Simulation summary

DFT (PBEsol) run on AgAs4Co (P2_1/c), Va_Ag^× center, calculated in a cell of 24 atoms finished: density of states within about 0.4 eV of the Fermi level = 0.383 states/eV per atom
DFT-LDA run on Al3CuHf2 (R-3m), Si_Al center, 1-in-12 replacement finished: density of states within about 0.4 eV of the Fermi level = 0.637 states/eV per atom
DFT (PBEsol) run on Al3Rh (Pm-3m), Au_Rh center, 1-in-8 replacement finished: density of states within about 0.4 eV of the Fermi level = 0.347 states/eV per atom
revPBE run on Al9NbTi2 (P-1) finished: density of states within about 0.4 eV of the Fermi level = 0.359 states/eV per atom
rSCAN run on Fe (I4/mmm) finished: density of states within about 0.4 eV of the Fermi level = 1.128 states/eV per atom, largest spin moment on one atom = 2.164 μB [lab value: Fe (fcc, Fm-3m): ordered moment 0.7 μB (for Fe, metastable fcc phase)]
optB88-vdW run on Ge2Pd2Sr (I4/mmm) finished: density of states within about 0.4 eV of the Fermi level = 0.548 states/eV per atom
optB88-vdW run on Ge2Ta (P3_212), As_Ge center, 1-in-18 replacement finished: density of states within about 0.4 eV of the Fermi level = 0.323 states/eV per atom
DFT (PBEsol) run on HfPdBi (I4mm), neutral Hf-on-Bi antisite, 27-atom cell finished: density of states within about 0.4 eV of the Fermi level = 0.625 states/eV per atom
rev-vdW-DF2 run on ordered Hf0.5Ti0.5C (P4/mmm) finished: density of states within about 0.4 eV of the Fermi level = 0.151 states/eV per atom
WC run on Fe2Ni3Pt3 (P4mm) finished: density of states within about 0.4 eV of the Fermi level = 0.928 states/eV per atom, spin polarisation near the Fermi level = -50.18 %, largest spin moment on one atom = 3.196 μB
SCAN run on BaCu3Ga4 (P4/mmm) finished: density of states within about 0.4 eV of the Fermi level = 0.422 states/eV per atom
DFT (r2SCAN) run on C2SiTa (P-4m2), P_C center, 1-in-16 replacement finished: density of states within about 0.4 eV of the Fermi level = 0.419 states/eV per atom
DFT (r2SCAN) run on LuNi2Si2 (I4/mmm), with -1% equibiaxial strain applied parallel to (001) finished: density of states within about 0.4 eV of the Fermi level = 0.592 states/eV per atom
DFT (PBE) run on ReTe2 (Pa-3) (remark: doubtful) finished: density of states within about 0.4 eV of the Fermi level = 0.986 states/eV per atom
rev-vdW-DF2 run on ordered Ta0.5Nb0.5MoAl6 (Pmmm) (remark: doubtful: the cells may differ in a second way, such as a distortion that only some of them made, so their differences needn't come from the stated change) finished: density of states within about 0.4 eV of the Fermi level = 0.401 states/eV per atom
rev-vdW-DF2 run on N3Nb2Ta4 (C2/m), Sb_Ta center, 8.33% Sb doping finished: density of states within about 0.4 eV of the Fermi level = 0.409 states/eV per atom